{"compound": "cubic LaAlO₃", "system": "+1% biaxial strain in the (111) plane", "method": "DFT (r2SCAN)", "strain-induced change in total energy [meV per atom]": 3.260, "mean in-plane stress σ_∥ (positive = tensile) [GPa]": 4.725}
{"compound": "SiO₂", "space_group": "No. 33", "system": "+1.5% shear strain between [100] and [010]", "method": "MACE-MPA-0 (machine-learned potential)", "strain-induced change in total energy [meV per atom]": 0.272, "shearing stress [GPa]": 0.375}
{"compound": "In₂Te₅", "space_group": "No. 87", "system": "+2.25% uniaxial strain along [001]", "method": "DFT (PBEsol)", "strain-induced change in total energy [meV per atom]": 2.581, "uniaxial stress σ (positive in tension) [GPa]": 1.106}
{"compound": "Hg₄Se₃S", "space_group": "No. 215", "system": "-1.2% biaxial strain in the (001) plane", "method": "PBE+D3(BJ)", "strain-induced change in total energy [meV per atom]": 0.809, "mean in-plane stress σ_∥ (positive = tensile) [GPa]": -0.390}